DFT results

Within DFT-HSE06, Rh$_{2}$SrO$_{6}$ [P$\bar{3}$1m] is found to have a sizes of the largest moments within atomic spheres (Rh) of 0.83 μB and a sizes of the largest moments within atomic spheres (O) of 0.35 μB.
Within DFT-HSE06, Co3Cr4(PO4)6 [P-1] is found to have a sizes of the largest moments within atomic spheres (Co) of 2.63 μB and a sizes of the largest moments within atomic spheres (Cr) of 2.40 μB.